Computed values

crystal & case & method & remark & highest occupied electronic level measured from that of the polar Pca2_1 structure, with energies lined up at the anions [eV] & conduction band edge relative to that of the polar Pca21 phase, with levels aligned at the anions [eV] \\
\hline
Al-doped antipolar o-HfO$_2$ (Pbca), Al on 6.25% of cation sites, 1.56% compensating and 1.56% uncompensated V_O as fractions of O sites & 0 GPa, Hf$_{30}$Al$_2$O$_{62}$ quasirandom supercell, single configuration & HSE06 on r2SCAN+rVV10 geometries & not checked against measurements & 0.17 & 0.14 \\
Ta,N-codoped t-HfO$_2$ (P42/nmc) with 12.5% Ta on the cation sublattice and 6.25% N on the anion sublattice & 0 GPa, Hf$_{28}$Ta$_4$O$_{60}$N$_4$ quasirandom supercell, single configuration & HSE06 on r2SCAN+rVV10 geometries & not checked against measurements; the tetragonal cell is distorted, and is tetragonal only on average & -0.30 & -0.12 \\